Computed values

Calculations on an O atom (bonded to 2 Ga and 1 Zn; 2.95 Å from the defect) at interstitial H (charge -1; as H on metal; nearest metals Ga at 1.6 Å, Ga at 2.3 Å, Ga at 2.5 Å, Ga at 2.7 Å and Ga at 3.0 Å) in amorphous In-Ga-Zn oxide (In:Ga:Zn = 2:3:1) with r²SCAN (remark: not checked against measurements; a learned potential made the glass; usually not the lowest form at this charge; without the cell's charged background, about 0.2 eV higher per unit of positive charge; with the core hole its sign may differ) yield an initial-state O 1s binding-energy shift (relative to its element's mean in the defect-free film) of -0.01 eV and an initial-state O 1s binding-energy shift (relative to the same atom without the defect) of -0.14 eV.
With r²SCAN, we obtain for an O atom (bonded to 2 In and 2 Zn; 2.38 Å from the defect) at an O vacancy holding two H (charge +2; as one H on metal and a hydroxyl; the missing O was bonded to 1 Ga and 3 Zn; nearest metals Ga at 1.6 Å, Zn at 2.1 Å, Zn at 2.1 Å, Zn at 2.6 Å and In at 3.4 Å) in a-In–Ga–Zn–O with cation ratio In:Ga:Zn = 1:3:6 (remark: not checked against measurements; a learned potential made the glass; without the cell's charged background, about 0.2 eV higher per unit of positive charge; with the core hole its sign may differ) an initial-state O 1s binding-energy shift (relative to its element's mean in the defect-free film) of 0.36 eV and an initial-state O 1s binding-energy shift (relative to the same atom without the defect) of 0.44 eV.
With r²SCAN, we obtain for an O atom (bonded to 1 Ga and 2 Zn; 3.81 Å from the defect) at an O vacancy holding two H (charge 0; as two H on metals; the missing O was bonded to 1 Ga and 3 Zn; nearest metals Ga at 1.8 Å, Zn at 2.1 Å, Zn at 2.2 Å, Zn at 3.1 Å and Zn at 3.2 Å) in amorphous Ga-Zn oxide (Ga:Zn = 1:2) (remark: not checked against measurements; a learned potential made the glass; includes a lasting rearrangement of the glass; with the core hole its sign may differ) an initial-state O 1s binding-energy shift (relative to its element's mean in the defect-free film) of -0.06 eV and an initial-state O 1s binding-energy shift (relative to the same atom without the defect) of 0.02 eV.
With r²SCAN, we obtain for an O atom (bonded to 2 In and 2 Ga; 2.72 Å from the defect) at interstitial H (charge -1; as H on metal; nearest metals Ga at 1.6 Å, Ga at 1.8 Å, Ga at 2.9 Å, Ga at 3.1 Å and In at 3.2 Å) in In-Ga-O in the amorphous phase (In:Ga at. ratio 1:2) (remark: not checked against measurements; a learned potential made the glass; usually not the lowest form at this charge; includes a lasting rearrangement of the glass; without the cell's charged background, about 0.2 eV higher per unit of positive charge; with the core hole its sign may differ) an initial-state O 1s binding-energy shift (relative to its element's mean in the defect-free film) of 0.21 eV and an initial-state O 1s binding-energy shift (relative to the same atom without the defect) of -0.14 eV.
Calculations on an O atom (of a hydroxyl; neighbours Zn at 2.00 Å (which has 4 O), Zn at 2.05 Å (4 O), Zn at 2.06 Å (4 O); H at 0.980 Å; 0.98 Å from the defect) at interstitial H (charge -1; as a hydroxyl; nearest metals Zn at 2.3 Å, Zn at 2.4 Å, In at 2.4 Å, Zn at 2.5 Å and Ga at 3.3 Å) in a-In–Ga–Zn–O with cation ratio In:Ga:Zn = 2:1:2 with r²SCAN (remark: not checked against measurements; a learned potential made the glass; it may ionize in a larger cell; metals trap two of the electrons, and in HSE06 such forms are almost never as stable as charge +1; without the cell's charged background, about 0.2 eV higher per unit of positive charge; with the core hole its sign may differ) yield an initial-state O 1s binding-energy shift (relative to its element's mean in the defect-free film) of 1.06 eV and an initial-state O 1s binding-energy shift (relative to the same atom without the defect) of 0.64 eV.
With r²SCAN, we obtain for an O atom (neighbours Ga at 1.90 Å (which has 4 O), Zn at 1.95 Å (5 O), Zn at 1.96 Å (4 O); 2.51 Å from the defect) at interstitial H (charge -1; as H on metal; nearest metals Zn at 1.6 Å, Ga at 1.8 Å, Zn at 2.4 Å, Ga at 3.0 Å and Zn at 3.1 Å) in Ga-Zn-O in the amorphous phase (Ga:Zn at. ratio 1:1) (remark: not checked against measurements; a learned potential made the glass; usually not the lowest form at this charge; without the cell's charged background, about 0.2 eV higher per unit of positive charge; with the core hole its sign may differ) an initial-state O 1s binding-energy shift (relative to its element's mean in the defect-free film) of -0.56 eV and an initial-state O 1s binding-energy shift (relative to the same atom without the defect) of -0.78 eV.
With r²SCAN, we obtain for an O atom (bonded to 3 Ga; 3.11 Å from the defect) at an O vacancy (charge 0; the missing O was bonded to 3 Ga; nearest metals Ga at 1.4 Å, Ga at 1.7 Å, Ga at 2.8 Å, Ga at 3.1 Å and Ga at 3.3 Å) in In-Ga-O in the amorphous phase (In:Ga at. ratio 1:5) (remark: not checked against measurements; a learned potential made the glass; includes a lasting rearrangement of the glass; with the core hole its sign may differ) an initial-state O 1s binding-energy shift (relative to its element's mean in the defect-free film) of 0.10 eV and an initial-state O 1s binding-energy shift (relative to the same atom without the defect) of -0.08 eV.
With r²SCAN, we obtain for an O atom (bonded to 2 In, 1 Ga and 1 Zn; 2.79 Å from the defect) at an O vacancy holding one H (charge -1; as H on metal; the missing O was bonded to 2 In and 1 Ga; nearest metals Zn at 1.6 Å, Ga at 1.7 Å, In at 2.3 Å, In at 2.5 Å and In at 3.7 Å) in amorphous In-Ga-Zn oxide (In:Ga:Zn = 1:2:1) (remark: not checked against measurements; a learned potential made the glass; metals trap two of the electrons, and in HSE06 such forms are almost never as stable as charge +1; without the cell's charged background, about 0.2 eV higher per unit of positive charge; with the core hole its sign may differ) an initial-state O 1s binding-energy shift (relative to its element's mean in the defect-free film) of -0.49 eV and an initial-state O 1s binding-energy shift (relative to the same atom without the defect) of -0.04 eV.
With r²SCAN, we obtain for an O atom (bonded to 3 Ga; 2.82 Å from the defect) at an O vacancy (charge +2; the missing O was bonded to 1 In and 3 Ga; nearest metals Ga at 2.1 Å, Ga at 2.2 Å, Ga at 2.3 Å, In at 2.5 Å and Ga at 3.1 Å) in a-In–Ga–Zn–O with cation ratio In:Ga:Zn = 1:4:1 (remark: not checked against measurements; a learned potential made the glass; includes a lasting rearrangement of the glass; without the cell's charged background, about 0.2 eV higher per unit of positive charge; with the core hole its sign may differ) an initial-state O 1s binding-energy shift (relative to its element's mean in the defect-free film) of 0.46 eV and an initial-state O 1s binding-energy shift (relative to the same atom without the defect) of 0.12 eV.
Calculations on an O atom (bonded to 3 Ga; 2.41 Å from the defect) at an O vacancy (charge 0; the missing O was bonded to 3 Ga; nearest metals Ga at 1.4 Å, Ga at 1.8 Å, Ga at 2.2 Å, Ga at 2.8 Å and Ga at 3.0 Å) in amorphous Ga2O3 with r²SCAN (remark: not checked against measurements; a learned potential made the glass; with the core hole its sign may differ) yield an initial-state O 1s binding-energy shift (relative to its element's mean in the defect-free film) of 0.35 eV and an initial-state O 1s binding-energy shift (relative to the same atom without the defect) of 0.53 eV.
With r²SCAN, we obtain for an O atom (bonded to 3 In; 2.68 Å from the defect) at an O vacancy holding two H (charge 0; as two H on metals; the missing O was bonded to 4 In; nearest metals In at 2.1 Å, In at 2.2 Å, In at 2.4 Å, In at 2.9 Å and In at 3.9 Å) in non-crystalline In2O3 (remark: not checked against measurements; a learned potential made the glass; with the core hole its sign may differ) an initial-state O 1s binding-energy shift (relative to its element's mean in the defect-free film) of 0.04 eV and an initial-state O 1s binding-energy shift (relative to the same atom without the defect) of -0.29 eV.
With r²SCAN, we obtain for an O atom (bonded to 2 In and 2 Zn; 3.06 Å from the defect) at interstitial H (charge -1; as H on metal; nearest metals Zn at 1.6 Å, Zn at 1.7 Å, Zn at 2.7 Å, In at 2.9 Å and Zn at 3.2 Å) in In-Zn-O in the amorphous phase (In:Zn at. ratio 1:3) (remark: not checked against measurements; a learned potential made the glass; usually not the lowest form at this charge; includes a lasting rearrangement of the glass; without the cell's charged background, about 0.2 eV higher per unit of positive charge; with the core hole its sign may differ) an initial-state O 1s binding-energy shift (relative to its element's mean in the defect-free film) of 0.42 eV and an initial-state O 1s binding-energy shift (relative to the same atom without the defect) of -0.10 eV.
With r²SCAN, we obtain for an O atom (bonded to 2 In and 1 Ga; 2.76 Å from the defect) at an O vacancy (charge +2; the missing O was bonded to 1 In, 2 Ga and 1 Zn; nearest metals In at 2.3 Å, Zn at 2.4 Å, Ga at 2.6 Å, Ga at 2.7 Å and Ga at 3.1 Å) in a-In–Ga–Zn–O with cation ratio In:Ga:Zn = 3:2:1 (remark: not checked against measurements; a learned potential made the glass; without the cell's charged background, about 0.2 eV higher per unit of positive charge; with the core hole its sign may differ) an initial-state O 1s binding-energy shift (relative to its element's mean in the defect-free film) of -0.04 eV and an initial-state O 1s binding-energy shift (relative to the same atom without the defect) of 0.17 eV.
With r²SCAN, we obtain for an O atom (neighbours Ga at 1.87 Å (which has 4 O), Ga at 1.87 Å (4 O), Zn at 1.92 Å (4 O); 3.9 Å from the defect) at an O vacancy (charge 0; the missing O was bonded to 3 Ga; nearest metals Ga at 1.4 Å, Ga at 2.2 Å, Ga at 2.8 Å, Zn at 3.3 Å and Ga at 3.3 Å) in Ga-Zn-O in the amorphous phase (Ga:Zn at. ratio 2:1) (remark: not checked against measurements; a learned potential made the glass; with the core hole its sign may differ) an initial-state O 1s binding-energy shift (relative to its element's mean in the defect-free film) of 0.63 eV and an initial-state O 1s binding-energy shift (relative to the same atom without the defect) of 0.86 eV.
With r²SCAN, we obtain for an O atom (bonded to 2 In and 2 Zn; 4.00 Å from the defect) at interstitial H (charge -1; as H on metal; nearest metals Zn at 2.0 Å, In at 2.0 Å, Zn at 2.0 Å, Zn at 2.3 Å and Zn at 3.1 Å) in In-Zn-O in the amorphous phase (In:Zn at. ratio 2:1) (remark: not checked against measurements; a learned potential made the glass; it may ionize in a larger cell; usually not the lowest form at this charge; without the cell's charged background, about 0.2 eV higher per unit of positive charge; with the core hole its sign may differ) an initial-state O 1s binding-energy shift (relative to its element's mean in the defect-free film) of 0.12 eV and an initial-state O 1s binding-energy shift (relative to the same atom without the defect) of -0.05 eV.
Calculations on an O atom (bonded to 2 In and 1 Ga; to 3 In and 1 Ga without the defect; 3.56 Å from the defect) at an O vacancy holding two H (charge +2; as one H on metal and a hydroxyl; the missing O was bonded to 4 In; nearest metals In at 2.2 Å, In at 2.2 Å, In at 2.2 Å, In at 2.7 Å and In at 3.8 Å) in In-Ga-O in the amorphous phase (In:Ga at. ratio 3:1) with r²SCAN (remark: not checked against measurements; a learned potential made the glass; without the cell's charged background, about 0.2 eV higher per unit of positive charge; with the core hole its sign may differ) yield an initial-state O 1s binding-energy shift (relative to its element's mean in the defect-free film) of 0.03 eV and an initial-state O 1s binding-energy shift (relative to the same atom without the defect) of 0.27 eV.